1. P63/mcm Ti5Si3(10-10) on Fm-3m GdSb(100): r²SCAN+rVV10 ideal work of separation (W_sep) 2.30 J m-2, shortest nearest-neighbor distance across the interface 2.66 Å, V_CPD -0.41 eV
2. cubic InSb(110)/hexagonal CdS(11-20) junction: r²SCAN+rVV10 ideal work of separation (W_sep) 0.38 J m-2, shortest nearest-neighbor distance across the interface 2.53 Å, interface dipole -0.23 eV
3. orthorhombic BaMgF4(010)/orthorhombic Sb2Se3(100) junction: r²SCAN+rVV10 ideal work of separation (W_sep) 0.24 J m-2, shortest nearest-neighbor distance across the interface 2.89 Å, interface dipole -0.11 eV
4. Cmcm TiSi2(001) on I-42d CdSiAs2(110): r²SCAN+rVV10 (remark: this method failed a lab check: work of separation) ideal work of separation (W_sep) 1.37 J m-2
5. P42/mnm MgF2(110) on I4/mmm Bi2O2Se(101): r²SCAN+rVV10 ideal work of separation (W_sep) 0.42 J m-2, shortest nearest-neighbor distance across the interface 1.99 Å, interface dipole 1.08 eV
6. P63/mmc Ti3SiC2(0001) on P-3m1 La2O3(0001): r²SCAN+rVV10 (remark: this method failed a lab check: work of separation) ideal work of separation (W_sep) 2.27 J m-2
7. chalcopyrite AgInTe2(001)/orthorhombic KAs(001) junction: r²SCAN+rVV10 ideal work of separation (W_sep) 0.67 J m-2, shortest nearest-neighbor distance across the interface 2.96 Å, interface dipole 3.07 eV
8. CuAu(101)/NaCl(110): r²SCAN+rVV10 (remark: this method failed a lab check: a work of adhesion's change between two substrates) separation work 0.50 J m-2, work of adhesion (limited to the metal's work of cohesion) 0.50 J m-2, Young–Dupré contact angle 130 degrees